ZnBeTe2 (Pna21)
functional: G0W0@r²SCAN (with r²SCAN's spin-orbit coupling added)
calculated least direct gap by G0W0 with spin-orbit coupling: 2.92 eV
calculated excess of the least direct gap over the band gap by G0W0 with spin-orbit coupling: 0.00 eV